Simulation summary

* monoclinic La3RhGa (space group #12): r2SCAN elastic constant C44 20.2 GPa, elastic constant C55 15.6 GPa, elastic constant C66 11.2 GPa, elastic constant C15 4.9 GPa, elastic constant C25 -5.0 GPa, elastic constant C35 -0.1 GPa
* GaAl2N3 (space group Cm): r2SCAN elastic constant C11 372 GPa, elastic constant C12 110 GPa, elastic constant C13 125 GPa, elastic constant C22 393 GPa, elastic constant C23 127 GPa, elastic constant C33 370 GPa
* monoclinic Mg4Au2Ga5 (space group #10): r2SCAN elastic constant C44 31.8 GPa, elastic constant C55 31.5 GPa, elastic constant C66 28.4 GPa, elastic constant C15 -9.8 GPa, elastic constant C25 1.0 GPa, elastic constant C35 5.0 GPa
* monoclinic C16H14K2N6O5 (space group #5): r²SCAN+rVV10 elastic constant C46 1.5 GPa
* monoclinic C13H19NO4 (space group #4): r²SCAN+rVV10 elastic constant C44 7.6 GPa, elastic constant C55 9.5 GPa, elastic constant C66 7.9 GPa, elastic constant C15 -0.8 GPa, elastic constant C25 -2.6 GPa, elastic constant C35 -6.0 GPa
* CuFeV4O12 (space group C2): r²SCAN+U elastic constant C46 -1.2 GPa
* triclinic Ca5Co3Si4O16 (space group #2): r²SCAN+U elastic constant C11 209 GPa, elastic constant C12 85.8 GPa, elastic constant C13 71.8 GPa, elastic constant C22 183 GPa, elastic constant C23 82.6 GPa, elastic constant C33 146 GPa
* triclinic C20H32Ag2N6O6P2 (space group #2): r²SCAN+rVV10 elastic constant C45 1.5 GPa, elastic constant C46 1.0 GPa, elastic constant C56 2.9 GPa
* Ti4SnPN2 (space group P-6m2): r2SCAN elastic constant C11 280 GPa, elastic constant C12 112 GPa, elastic constant C13 117 GPa, elastic constant C33 325 GPa, elastic constant C44 123 GPa
* monoclinic La6As3TeSe2 (space group #12): r²SCAN+rVV10 elastic constant C46 -10.8 GPa
* cubic ZrRhIrZn (space group #216): r2SCAN elastic constant C11 278 GPa, elastic constant C12 169 GPa, elastic constant C44 100 GPa
* LaCrMnC2 (space group I-4m2): r2SCAN elastic constant C11 213 GPa, elastic constant C12 81.5 GPa, elastic constant C13 84.8 GPa, elastic constant C33 265 GPa, elastic constant C44 56.6 GPa, elastic constant C66 115 GPa